Calculated properties

PBE run on (100)-oriented Cu₃Al₄ surface in C2/m, 8.8-Å-thick slab finished: average nearest-neighbor distance = 2.588 Å, film thickness measured between the outermost atomic centers = 8.074 Å, minimum interatomic distance = 2.534 Å
PBEsol run on (110)-oriented TiSiGe surface in F222, 4.2-Å-thick slab finished: average nearest-neighbor distance = 2.496 Å, film thickness measured between the outermost atomic centers = 3.226 Å, minimum interatomic distance = 2.490 Å